Computed values

($\bar{1}$11)-oriented monoclinic HfO$_{2}$ with a hydroxylated surface holding 2.3 terminal OH, 2.3 bridged OH and 2.3 H$_{2}$O per square nanometre, Hf atom (in C12H33HfN4; bonded to 4 N, and to 2 O of the surface) of reacted Hf(NEtMe)4 (turned into C12H33HfN4 (with H from the slab, on Hf and O)), coverage 0.76 per nm² by PBEsol ΔSCF on r2SCAN+rVV10 geometries (remark: not checked against measurements; other products may be lower; less sure for a transition metal in a compound) -> Hf 4f7/2 binding energy minus that of Hf coordinated to 4 N in gas-phase TEMAHf 0.49 eV